- BiSbSeTe2 in C2/m, #12, isolated sheet, 3-layer-thick film: PBE+D3(BJ) average nearest-neighbor distance 2.990 Å, thickness t measured between outermost atomic centres 26.89 Å, mean interlayer d-spacing 9.873 Å
- chalcopyrite CuInSe2(110), film thickness 8.2 Å: r2SCAN average nearest-neighbor distance 2.417 Å, film thickness measured between the outermost atomic centers 6.686 Å, separation of the closest pair of atoms 2.321 Å
- Ge2SiSn3 in P3m1, #156, P_Ge defect (next to 4 Sn), 12.5% P doping: PBE mean density of states in a window of roughly ±0.4 eV centred on E_F 0.145 states/eV per atom
- ordered Si0.25Ge0.75O2 in C2, #5: PBE (remark: doubtful: it includes the strain energy of another functional's geometry) ΔH_mix relative to SiO2 (P41212) and GeO2 (P41212) 8.309 meV/atom
- ordered Hf0.4Zr0.2Ti0.4N in Imm2, #44: PET-OMat-S (machine-learned potential) (remark: without LO-TO splitting) highest optical phonon frequency at Γ 548 1/cm
- N2ScY(110) in P4/mmm, #123, film thickness 7.1 Å: PBE surface energy γ 0.96 J m-2
- Si6VW2(001) in Immm, #71, film thickness 14.3 Å: PBEsol computed energy gap 0.00 eV
- W in Im-3m, (110) surface, 11.2 Å film: MEAM (force field) surface energy γ 3.38 J m-2 [lab value: W (Im-3m): mean surface energy = 2.9 J/m² (crystal-vapour)]
- AsGeSe, isolated sheet: PBEsol lattice parameter a 5.033 Å, length of lattice vector b 10.19 Å, thickness t measured between outermost atomic centres 3.407 Å
- SnSi5C4Ge2 in P3m1, As substituting for C (site 4 of 4), 1 in 12: GFN1-xTB (tight binding) mean density of states in a window of roughly ±0.4 eV centred on E_F 0.131 states/eV per atom
- BCFe(10-10) in P63mc, #186, film thickness 9.4 Å: PBEsol (remark: doubtful: the cells may differ in a second way, such as a distortion that only some of them made, so their differences needn't come from the stated change) mean density of states in a window of roughly ±0.2 eV centred on E_F 0.520 states/eV per atom, spin polarization P close to the Fermi level -46.18 %, maximum atom-resolved spin moment 2.575 μB
- NbSeTe in P63mc, #186, isolated sheet, 2-layer-thick film: rev-vdW-DF2 (remark: doubtful) electron work function 5.42 eV